Calculated properties

An O atom (bonded to 2 In, 1 Ga and 1 Zn; 2.96 Å from the defect) at an O vacancy holding one H (charge -1; as H on metal; the missing O was bonded to 2 Ga and 1 Zn; nearest metals Zn at 1.5 Å, Ga at 1.7 Å, Ga at 2.1 Å, In at 3.3 Å and In at 3.8 Å) in amorphous InGaZnO4 of low density (5.24 g/cm³) was studied in HSE06 on r2SCAN geometries (remark: such values missed their lab check; a learned potential made the glass; metals trap two of the electrons, and in HSE06 such forms are almost never as stable as charge +1), where its ¹⁷O quadrupole coupling constant (C_Q) equals 1.63 MHz.